Calculated properties

According to r²SCAN, scandium magnesium boride (Sc4MgB6) in Cmmm, no. 65 has a magnetic moment per atom of 0.00 μ_B/atom. At the r²SCAN+rVV10 level, Sb2Se in P-3m1, no. 164 shows a magnetic moment per atom of 0.00 μ_B/atom.